Simulation summary

At the optB88-vdW//rev-vdW-DF2 level, Br–Si bond scission of SiBr* to Br* + Si* over Mo(321) (remark: not checked against measurements) shows a reaction energy E_rxn, non-interacting separate adsorbates of -2.13 eV.

At the RPBE//rev-vdW-DF2 level, the reaction cyclo[C(CH(CH3)2)CHCHC(CH3)(O)CHCH]* → cymene* + O* on Ru(10-11) (cymene: p-cymene) (remark: not checked against measurements) shows a reaction energy E_rxn, non-interacting separate adsorbates of -1.15 eV.

At the r²SCAN+rVV10 level, the reaction O-H* + Ta(NtBu)(NMe2)3 → O-Ta(NHtBu)(NMe2)3* (Ta(NtBu)(NMe2)3 = (tert-butylimido)tris(dimethylamido)tantalum) on methylated amorphous SiO2 (a model of SiOCH), with 2.8 Si-CH3 and 1.4 OH per nm² (1.45 nm² cell) (remark: not checked against measurements; one patch of a glass that a learned potential made; the slab may have a lower form) shows a reaction energy from the separated reactants to the adsorbed products of -2.04 eV.

According to optB88-vdW//rev-vdW-DF2, the H-transfer step from adsorbed CH3NHC to the Rh(111) surface, CH3NHC* → CH3NC* + H* (remark: not checked against measurements) has a reaction energy E_rxn, non-interacting separate adsorbates of 0.33 eV.

According to optB88-vdW//r²SCAN+rVV10, the reaction Mo(CO)6 → Mo(CO)5* + CO* at a full inhibitor layer of 1,2,4-triazole (bound by triazole → C2H3N3*; 2.7 per nm²), less one molecule per cell, on bare W(110) (1.48 nm² cell) (remark: not checked against measurements) has a reaction energy from the separated reactants to the adsorbed products of -3.71 eV.

According to ωB97M-V//r²SCAN+rVV10, the reaction Ru(tmm)(CO)3 → Ru(tmm)(CO)2* + CO (Ru(tmm)(CO)3 = tricarbonyl(trimethylenemethane)ruthenium) at a full inhibitor layer of HCOOH (bound by HCOOH + NH2* → CHO2* + NH3; 4.3 per nm²) on a-Si3N4 surface bearing 4.3 NH2 groups and 4.3 NH groups per nm² (simulation cell cross-section 1.16 nm²) (remark: not checked against measurements; its edge-sharing tetrahedra may be unusually reactive; one patch of a glass that a learned potential made; the slab has a lower form) has a reaction energy from the separated reactants to the adsorbed products of 0.25 eV and a reaction energy between isolated reactants and isolated products of 0.57 eV.

According to r²SCAN+rVV10//rev-vdW-DF2, the H-transfer step from adsorbed CH3CH(CH3)OH to the Ir(111) surface, CH3CH(CH3)OH* → CH3CH(CH3)O* + H* (remark: not checked against measurements) has a reaction energy E_rxn, non-interacting separate adsorbates of -0.05 eV.